DFT results

[DFT (r2SCAN)] Ba2Sn3O8 (C2/m), +1.5% biaxial strain in the (001) plane, other dimensions held: wavenumber of the lowest-lying optical phonon at the Brillouin zone centre (negative if imaginary) = 95.09 cm⁻¹
[DFT (LDA)] rhombohedral Nb3Mo3IrAl (R3): volume per atom = 15.7 Å³/atom